Simulation summary

MgZr4C3 (R-3m), (0001) surface, sites: 1 / RPA, on RPBE's structures / adsorption energy of S in the RPA -3.94 eV
CuTiHf(001) slab (P4/nmm), sites: 1 / RPA, on RPBE's structures / adsorption energy of S in the RPA -4.32 eV
Li3Pt3As2 (Cmcm), (001) surface, sites: 1 / RPA, on RPBE's structures / adsorption energy of S in the RPA -0.92 eV
Ni₂SrAs₂(101) slab (I4/mmm), sites: 1 / RPA, on RPBE's structures / adsorption energy of S in the RPA -1.05 eV
AgCu₄Tb(111) slab (F4̄3m), sites: 1 / RPA, on RPBE's structures / adsorption energy of S in the RPA -2.98 eV